Calculated properties

According to r²SCAN, Sr3SeO6 (P21/c) has an electron effective mass me* along the b direction of 0.77 mₑ, an electron effective mass perpendicular to the ab plane of 0.80 mₑ and an effective electron mass in the a direction of 0.90 mₑ.